compound & symmetry & system & method & remark & result \\
\hline
orthorhombic Al$_3$PSb$_2$ & Imm2 & - & r²SCAN & - & mean electron effective mass 0.37 electron masses \\
triclinic PtRuNi$_2$Si$_2$Ge$_2$ & P1 & 2:2 superlattice & revPBE & doubtful: it includes the strain energy of another functional's geometry & formation energy -0.43 eV per atom \\
tungsten disulfide & - & 2D sheet, two monolayers in the same orientation, sulfur above sulfur & GGA-PBE & - & theoretical band gap 1.70 eV \\
hexagonal SrPtAs & P6$_3$/mmc & - & GGA-PBEsol & doubtful: it includes the strain energy of another functional's geometry & formation energy -1.01 eV per atom \\